SnZnNa2 (Cmcm) was studied in r2SCAN meta-GGA, where its volume equals 26.4 Å³/atom.
FeHfP (P-62m) was studied in r2SCAN meta-GGA, where its shear modulus equals 111 GPa and its Young's modulus equals 278 GPa.
Fe9Si (P63/mmc) was studied in r2SCAN meta-GGA, where its formation energy equals -0.03 eV/atom.
Within r2SCAN meta-GGA, FeNiSbAs (P21/m) is found to have a shear modulus of 56 GPa and a Young's modulus of 141 GPa.
Ru2BaO5 (Cmmm) was studied in r2SCAN meta-GGA, where its density equals 7.04 g/cm³, its energy above competing phases equals 112 meV/atom and its cohesive energy equals 5.22 eV/atom.
Be2Co4Mo3W3C2 (F-43m) was studied in GGA-PBEsol, where its theoretical band gap equals 0.00 eV.
Within r2SCAN meta-GGA, Ga2Mg3O4 (Pm) is found to have a theoretical band gap of 0.00 eV.
The (001) facet of Pt2Ni5 (C2/m) was studied in r2SCAN meta-GGA, where its work function equals 4.82 eV.
Within r2SCAN meta-GGA, Be5ZnN4 (Pmmn) is found to have a volume of 7.8 Å³/atom.
Within r2SCAN meta-GGA, Ti17CrAl6 (Amm2) is found to have a magnetic moment of 0.00 μB/atom.
Within r2SCAN+U, cuprite (copper(I) oxide) is found to have a magnetic moment of 0.00 μB/atom.
Within r2SCAN meta-GGA, MnAlSi2 (Pmma) is found to have a magnetic moment of 0.00 μB/atom.
Sr3CoNbN4 (P-1) was studied in r2SCAN meta-GGA, where its largest atomic moment equals 1.35 μB and its magnetisation equals 0.00 T.
The (10-11) facet of niobium digermanide (P6222) was studied in r2SCAN meta-GGA, where its work function equals 4.56 eV.
Within r2SCAN meta-GGA, the (110) facet of Sn13Rh4Ca3 (Pm-3n) is found to have a surface energy of 0.82 J/m2.
MoW2N5 (Cmcm) was studied in r2SCAN meta-GGA, where its volume equals 12.0 Å³/atom.